{"formula": "Ge2SeTe", "case": "sheet, +3% uniaxial strain along a shortest lattice vector", "xc": "DFT-PBEsol", "transverse strain in the plane [%]": -1.822}